According to DFT-HSE06, Na at the In position (Na_In) in c-diindium trioxide (charge -1, spin 1/2, on the In site with 6 O at a mean 2.18 Å, about C1 symmetry, nucleus: O with 4 In at 2.17 to 2.24 Å, 2.68 Å from the atom with the most spin) (remark: this charge is never the stable one) has a ¹⁷O principal hyperfine coupling constant (smallest in magnitude) of 5.74 MHz, a ¹⁷O principal hyperfine coupling constant (middle by magnitude) of 6.14 MHz, a ¹⁷O HFC principal value A_ii (greatest in magnitude) of -29.8 MHz and an A_iso^core(¹⁷O) of 10.0 MHz. According to DFT-HSE06, Cr at the Si position (Cr_Si) in quartz (silicon(IV) oxide) (space group P3₂21, #154) (charge -2, spin 2, about C2 symmetry, nucleus: O with 2 Si at 1.59 to 1.64 Å, 4.34 Å from the atom with the most spin, mean of 2 alike) has a ¹⁷O principal hyperfine coupling constant (smallest in magnitude) of -0.42 MHz, a ¹⁷O principal hyperfine coupling constant (middle by magnitude) of -0.45 MHz, a ¹⁷O HFC principal value A_ii (greatest in magnitude) of -0.94 MHz and an A_iso^core(¹⁷O) of 0.03 MHz.